Simulation summary

| crystal | theory | C-H bond length in the transition state (breaking bond) [Å] | dTS(H-O), forming bond [Å] | TS imaginary mode frequency with a frozen slab (absolute value) [cm^-1] | net adsorbate charge at the transition state from Bader analysis [e] | ZPVE correction to the forward barrier height [eV] |
|---|---|---|---|---|---|---|
| surface reaction CH2CHCH2(ads) + O(ads) → CH2CHCH(ads) + OH(ads) on Mo(110) | rev-vdW-DF2 | 1.55 | 1.22 | 1419 | -1.82 | -0.13 |